First-principles data

TaRuSi (#62) / PBE / ρ: 11.57 g/cm³ / decomposition energy ΔEd (compound minus competing phases): -112 meV/atom / cohesive energy: 7.14 eV/atom / density of states at the Fermi level: 0.71 per eV per atom
RuVCl6 (#5) / r²SCAN+U+rVV10 / ρ: 3.37 g/cm³
Sc2TcO5 (#12) / r2SCAN / total magnetic moment per atom: 0.25 μB/atom
MnCo3C (#221) / PBE / enthalpy of formation: 0.07 eV/atom